Calculations on NbRhAuZn (P4mm, no. 99) with r2SCAN meta-GGA yield a maximum ρλ over the transport axes of 19.3 ×10⁻¹⁶ Ω m².